Calculated properties

LuAg3Br6 (#15); r2SCAN+rVV10; energy of formation: -1.05 eV/atom
Bi2Cu4Te3Se2 (#166); HSEsol; energy of formation: -0.22 eV/atom
Bi2VO4 (#2); r2SCAN+U+rVV10; energy of formation: -1.71 eV/atom
SrC2 (#205); PBEsol; energy of formation: 0.12 eV/atom; vs experimental value: SrC2 (I4/mmm): formation enthalpy -18 kcal/mol, or -0.26 eV/atom (298 K)